First-principles data

We ran r2SCAN on SrAl2ZrO6 in I-42m and found that its formation energy per atom is -3.30 eV/atom.
We ran MACE-MPA-0 (machine-learned potential) on ordered Sn$_{0.75}$Ge$_{0.25}$Se in Imma, no. 74 and found that its formation energy per atom is -0.37 eV/atom.
We ran PBE+U on La$_2$CdVO$_6$ in P2$_1$/c, no. 14 and found that its formation energy per atom is -3.01 eV/atom.
We ran PW91 on spinel CdIn2O4 in Fd-3m and found that its formation energy per atom is -1.47 eV/atom.
We ran PBE on PbSnZr$_2$O$_6$ in R3m, no. 160 (remark: doubtful: it includes the strain energy of another functional's geometry) and found that its formation energy per atom is -2.48 eV/atom.
We ran MACE-MPA-0 (machine-learned potential) on Sr$_3$ZrTi$_2$O$_9$ in P4/mmm, no. 123 and found that its formation energy per atom is -3.29 eV/atom.
We ran PBE+U on Na$_3$CrO$_3$ in P2$_1$3, no. 198 and found that its formation energy per atom is -1.74 eV/atom.
When CaTl$_2$Sn in P4/mmm, no. 123 is calculated with PBEsol, the formation energy per atom is -0.35 eV/atom.